First-principles data

compound & symmetry & system & theory & remark & net spin moment [Bohr magnetons per atom] & measured \\
\hline
NbVTe4 & P-3m1 & superlattice period 3 + 3 & rev-vdW-DF2 & - & 0.1 & - \\
TaNbRu2Co2Al2 & P-4m2 & superlattice period 2 + 2 & r2SCAN & - & 0.2 & - \\
ZrTiMn2Co2 & Imm2 & 1 + 1 superlattice & r2SCAN & doubtful: it relaxed to a cell whose proportions differ from the given one's by over 8% & 1.0 & - \\
B2 NiMn & Pm-3m & - & PBEsol & - & 2.2 & - \\
MoCoRhGa & P4/nmm & superlattice period 1 + 1 & PBEsol & - & 0.3 & - \\
WPtRhCo & Pma2 & 2 + 2 superlattice & r2SCAN+rVV10 & - & 0.3 & - \\
NpAl2 & P6/mmm & - & LDA & - & 1.1 & NpAl2 (Fd-3m): saturation moment per atom 0.533 μB (0 K) \\
TiNbCu4Al2 & P4/mmm & superlattice period 1 + 1 & SCAN & - & 0.1 & - \\
ReWTe4 & P-3m1 & superlattice period 2 + 2 & rev-vdW-DF2 & - & 0.1 & - \\
Hf2Ti2Te3Se3 & P-1 & superlattice period 2 + 2 & PBEsol & - & 0.1 & - \\
Sr2FeCuO4 & C2/m & superlattice period 2 + 2 & HISS & not the ground state & 0.4 & - \\
MgZrCo2Ni2 & Imm2 & superlattice period 1 + 1 & LDA & - & 0.2 & - \\